Task: estimate the MS2 result for molybdenum pentafluoride [C2/m, #12].
Answer: spin moment per Mo atom 0.46 μB

Q: What does revPBE give for cubic GaMo4S8?
A: The spin moment per Mo atom is 0.16 μB.

Q: What does revPBE+D3 give for Mo3Sb7 [Im-3m]?
A: The spin moment per Mo atom is 0.00 μB.

Q: What does PBE+U give for red bronze KMo3O9 [C2/m, #12]?
A: The spin moment per Mo atom is 0.39 μB.

Task: estimate the BEEF-vdW result for tugarinovite (molybdenum dioxide).
Answer: spin moment per Mo atom 0.00 μB

Task: estimate the r2SCAN+D4 result for MoBr3 [Pmmn].
Answer: spin moment per Mo atom 1.89 μB